MoO₂F₂ on Mo(110) with 23.2 preadsorbed B atoms per nm², 1.12 nm² cell by r2SCAN+rVV10//rev-vdW-DF2 (remark: the same calculation in rev-vdW-DF2 missed its lab check on clean surfaces; it may split as it lands; it binds differently on the clean surface) => E_ads − E_ads(clean surface), positive if weaker 4.07 eV
Al(CH3)2Cl adsorbed on Al-terminated θ-CuAl2(001) precovered with 8.2 Cl per nm², 1.46 nm² cell by optB88-vdW//rev-vdW-DF2 (remark: the same calculation in rev-vdW-DF2 missed its lab check on clean surfaces; the surface itself rearranges; it binds differently on the clean surface) => E_ads − E_ads(clean surface), positive if weaker 0.80 eV
O adatom on Ru(101̄5) precovered with 5.9 O atoms per nm², 1.69 nm² cell by r2SCAN+rVV10//rev-vdW-DF2 (remark: the same calculation in rev-vdW-DF2 missed its lab check on clean surfaces; the search may have missed a lower arrangement of the layer; the clean surface's cell may differ in width) => E_ads − E_ads(clean surface), positive if weaker 0.87 eV
H2 adsorbed on Ir(111) precovered with 7.8 F per nm², 1.03 nm² cell by rev-vdW-DF2 (remark: this method missed its lab check on clean surfaces; an adsorbed state may be short-lived; it binds differently on the clean surface) => E_ads − E_ads(clean surface), positive if weaker -0.67 eV
PF₃ on Rh(111) with 5.1 preadsorbed P atoms per nm², 1.57 nm² cell by r2SCAN+rVV10//rev-vdW-DF2 (remark: the same calculation in rev-vdW-DF2 missed its lab check on clean surfaces; the surface itself rearranges; the slab's lower magnetic state isn't used; the clean surface's cell may differ in width) => E_ads − E_ads(clean surface), positive if weaker 0.41 eV
Ti(cyclo[CCHCHCHCHCH])(C6H6) adsorbed on Si-terminated C54-TiSi2(111) precovered with 15.4 Si per nm², 1.82 nm² cell by rev-vdW-DF2 (remark: this method missed its lab check on clean surfaces; the surface itself rearranges; the layer rearranges into a lower form than its reference; the layer is metastable; it binds differently on the clean surface) => E_ads − E_ads(clean surface), positive if weaker -0.95 eV
CH₂C(CH₂)N adsorbed on the (111) face of NiSi terminated by both nickel and silicon and already bearing 13.0 silicon adatoms per square nanometer, 1.16 nm² cell by RPBE//rev-vdW-DF2 (remark: the same calculation in rev-vdW-DF2 missed its lab check on clean surfaces; the surface itself rearranges) => E_ads − E_ads(clean surface), positive if weaker 0.27 eV